Calculated properties

We ran anisotropic Eliashberg theory in PBEsol on BiPdTe (bismuth palladium telluride) [P-3m1] and found that its T_c obtained by solving the anisotropic Eliashberg equations is 1.3 K. In experiments on BiPdTe (cobaltite type, P213), the superconducting temperature is 1.2 K (approximate).
We ran r²SCAN on Tc2BH [Cmcm] and found that its net magnetic moment μ is 0.00 μB per atom.
When the Sr-Rh-Pt compound Sr3RhPt2 [P63/mcm] is calculated with GGA-PBEsol, the ΔH_f is -0.51 eV per atom.
We ran r²SCAN on the Lu-Y-Ru-Pt compound LuYRuPt [F-43m] and found that its theoretical density is 11.91 g/cm^3, its formation energy with respect to competing phases is 52 meV per atom, its cohesive energy is 5.97 eV per atom and its density of states at the Fermi level is 0.36 per eV per atom.